| Crystal | Space group | Functional | ΔEf [eV/atom] | experiment |
|---|---|---|---|---|
| Zn(OH)2 (zinc(II) hydroxide) | No. 36 | r²SCAN+D4 | -1.28 | Zn(OH)2 (I, P212121): formation enthalpy -153.5 kcal/mol (298 K, stable form) |
| KTl(SeH)2 | No. 87 | r²SCAN | -0.53 | - |
| Ni3PS4 | No. 5 | r²SCAN | -0.31 | - |
| PbZrO3 (lead zirconium oxide) | No. 62 | r²SCAN+rVV10 | -2.75 | - |
| Ti3Ag7Ga2 | No. 123 | r²SCAN+rVV10 | -0.17 | - |
| LiHfF5 | No. 15 | r²SCAN | -3.82 | - |
| CaY5P4 | No. 164 | r²SCAN | -1.48 | - |
| Ag2InS2I | No. 36 | r²SCAN+rVV10 | -0.45 | - |
| BiF3 (bismuth fluoride) | No. 63 | rev-vdW-DF2 | -2.52 | BiF3 (phase not stated): formation enthalpy -900 kJ/mol (298 K) |
| KNaReH9 | P-62m | r²SCAN+rVV10 | -0.31 | - |
| PdInO2 | No. 166 | r²SCAN | -1.15 | - |
| KGeBrCl2 | No. 62 | r²SCAN | -1.39 | - |
| ZrSnSe3 | No. 160 | HSE06+D3 | -1.07 | - |
| SrCuSbF | No. 129 | PBEsol | -1.70 | - |
| ZrO(SO4) (zirconium oxysulfate) | No. 36 | r²SCAN+D4 | -2.44 | - |
| TlBa2BiO6 | No. 225 | PBEsol | -1.71 | - |
| Hf8Pd7BeSn8 | F-43m | r²SCAN | -0.64 | - |
| YC2H | Cmcm | r²SCAN | -0.12 | - |
| Ga2Sb2Te5 | P3m1 | r²SCAN+rVV10 | -0.24 | - |
| Ge2P | No. 216 | r²SCAN | 0.05 | - |
| Rh3Be2 | No. 139 | r²SCAN | -0.49 | - |
| VB3O7 | No. 1 | r²SCAN | -2.48 | - |
| Rb6Zn2O5 | No. 12 | r²SCAN+rVV10 | -1.40 | - |
| CsZnGa6 | No. 166 | r²SCAN | -0.08 | - |